Compound & Space group & Method & Mean atomic volume [Å³ per atom] \\
\hline
Sc6Os7Al16 & Fm-3m & r2SCAN meta-GGA & 16.2 \\
Cu2ZnSnTeSe3 & P1 & r2SCAN+rVV10 & 24.1 \\
MgGeTeO6 & P42nm & r2SCAN meta-GGA & 10.3 \\
Ag2HgSiTe3S & Cm & r2SCAN+rVV10 & 28.5 \\
La2H4Se & P-3m1 & r2SCAN meta-GGA & 15.2 \\
Zr3SiC & Cmcm & r2SCAN meta-GGA & 17.3 \\
In3AlAs4 & I-42m & r2SCAN+rVV10 & 26.6 \\
La3Ni2Ga3 & Cmcm & r2SCAN meta-GGA & 22.1 \\